DFT results

| Crystal | Symmetry | Method | Formation energy referenced to the P-4m2 phases of GaAlP$_2$ and GaAlAs$_2$ [meV/atom] |
|---|---|---|---|
| GaAlAsP | I212121 | r2SCAN meta-GGA | 3.463 |